{"formula": "CdO(001)", "sg": "Fm-3m", "case": "t_film = 11.8 Å", "xc": "r2SCAN+D3(BJ)", "remark": "doubtful: it includes the strain energy of another functional's geometry", "surface energy [J m⁻²]": 0.99, "expt.": "CdO (Fm-3m): mean surface energy 0.5 J/m² (rough surface enthalpy from heat of dissolution of powder, heat of solution calorimetry)"}
{"formula": "TaSi3C4", "sg": "Cm", "case": "neutral C vacancy (site 3 of 4), 24-atom cell", "xc": "r²SCAN", "near-Fermi-level density of states (DOS, window half-width ≈ 0.4 eV) [states/eV per atom]": 0.260}
{"formula": "ordered Na2Se0.5S2.5", "sg": "Cm", "xc": "r²SCAN", "Na2S3–Na2Se3 mixing energy (Cmc21 endmembers as reference) [meV/atom]": 1.633}
{"formula": "Si-I", "case": "point defect Al_Si, 1 in every 54 substituted", "xc": "WC", "remark": "doubtful: it includes the strain energy of another functional's geometry", "substitutional energy [eV]": 0.97}
{"formula": "Ni2AuAlSb2", "sg": "R3m", "case": "Sn substituting for Sb (4-fold site), 1 in 8", "xc": "PET-OMat-S (machine-learned potential)", "substitutional energy [eV]": -0.07}
{"formula": "GeSiN2O(010)", "sg": "Cm", "case": "t_film = 4.5 Å", "xc": "GGA-PBE", "computed direct band gap [eV]": 0.672}
{"formula": "Si3Ge3N8", "sg": "Pm", "xc": "HSE", "computed maximum gap around the Fermi energy [eV]": 4.735, "computed occupied-unoccupied gap [eV]": 4.735}
{"formula": "Hf2ZrS5Te", "sg": "P3m1", "case": "neutral Zr vacancy, 36-atom cell", "xc": "PBE+D3(BJ)", "remark": "doubtful", "near-Fermi-level density of states (DOS, window half-width ≈ 0.4 eV) [states/eV per atom]": 0.206}
{"formula": "SnGeSi2O8", "sg": "Pmmm", "xc": "GGA-PBEsol", "cell volume per atom [Å³ per atom]": 9.4}
{"formula": "Sb3In2(10-11)", "sg": "P-3m1", "case": "t_film = 14.3 Å", "xc": "GGA-PBE", "near-Fermi-level density of states (DOS, window half-width ≈ 0.2 eV) [states/eV per atom]": 0.329}
{"formula": "SnGe3Si2N8", "sg": "Pm", "case": "neutral Sn-on-Si antisite (site 2 of 2), 28-atom cell, from the pure elements", "xc": "GGA-PBE", "E_f [eV]": 4.22}
{"formula": "In3Ga3Sb2As4(010)", "sg": "Cm", "case": "t_film = 12.8 Å", "xc": "r²SCAN", "E_vac − E_CBM [eV]": 3.99}